ScBiO4(001) [#13] (thickness t = 10.6 Å) was studied in HISS, where its calculated smallest direct gap equals 2.974 eV. Within SG4, the (010) surface of Zr2IrZn [P21/m] (4.3 Å film) (remark: doubtful: it includes the strain energy of another functional's geometry) is found to have a surface energy of 1.93 J/m². Within r2SCAN+D3(BJ), a neutral vacant O site in Ba2TlNbO6 [#148] (30 atoms per supercell, pure elements as reference) is found to have a defect formation energy of 2.54 eV. Within r2SCAN meta-GGA, CaSn2S3(110) [#139] (thickness t = 8.6 Å) (remark: doubtful: the reference from which the result counts may be unsound) is found to have a surface energy of 0.34 J/m².